a-InGaZnO (In:Ga:Zn = 5:1:6), O atom (bonded to 3 In and 1 Zn at 1.98 to 2.30 Å), quenched structure 6, no defects by LAK on r2SCAN geometries (remark: such values missed their lab check; a learned potential made the glass; the sign means little, as η is near 1) → ¹⁷O C_Q 1.40 MHz